Calculated properties

| compound | symmetry | system | method | mass that the first step takes up as O2 [%] |
|---|---|---|---|---|
| CsTlSe2 | I4/mcm, no. 140 | - | r2SCAN+rVV10 | 4.4 |
| Tl2CuNbS4 | Fddd, no. 70 | - | r2SCAN+rVV10 | 2.5 |
| SbAsS3 | P2_1/c, no. 14 | species: O2, start: crystal | DFT-r2SCAN | 13.7 |
| tetraphosphorus hexasulfide | P2_1/m, no. 11 | - | r2SCAN+D4 | 7.2 |
| BiCuSe2 | Pnma | - | r2SCAN+rVV10 | 0.7 |
| SrReN3 | R3m | - | DFT-r2SCAN | 5.1 |
| CsCuSe3 | C2/c, no. 15 | - | DFT-r2SCAN | 1.4 |
| Ag2Cu7O8 | Cmm2, no. 35 | species: O2, start: crystal | DFT-r2SCAN | 2.0 |
| Tl3PS4 | P63 | - | DFT-r2SCAN | 6.2 |
| TlCuTe4 | P2_12_12_1, no. 19 | - | r2SCAN+rVV10 | 2.6 |
| CsCuTe4 | Pnnm | - | r2SCAN+rVV10 | 10.2 |
| ordered Hg0.5Cd0.5Se | I-42d, no. 122 | - | r2SCAN+rVV10 | 10.2 |
| HgPtSe3 | R-3, no. 148 | - | r2SCAN+rVV10 | 3.6 |
| DyPt2Al | P6_3/mmc, no. 194 | - | DFT-r2SCAN | 0.9 |
| Ag2CuAsS4 | Pmn2_1, no. 31 | - | DFT-r2SCAN | 1.3 |
| AgAuSe | Cmcm, no. 63 | - | r2SCAN+rVV10 | 4.2 |
| PbCdSe2 | R-3m, no. 166 | - | r2SCAN+rVV10 | 10.1 |
| germanium(IV) sulfide | P4_2/nmc, no. 137 | - | r2SCAN+rVV10 | 23.4 |
| Cs3(N3)Se | P-42_1m, no. 113 | - | DFT-r2SCAN | 9.2 |
| Er2NiSb2 | P-4m2, no. 115 | - | DFT-r2SCAN | 5.0 |
| cadmium carbodiimide | R3m, no. 160 | - | r2SCAN+rVV10 | 31.5 |
| Cs3(N3)Te | Cm, no. 8 | - | DFT-r2SCAN | 1.4 |
| Er2CoGe2 | C2/m, no. 12 | - | DFT-r2SCAN | 2.2 |
| thallium gallium sulfide | I4/mcm, no. 140 | - | r2SCAN+rVV10 | 16.6 |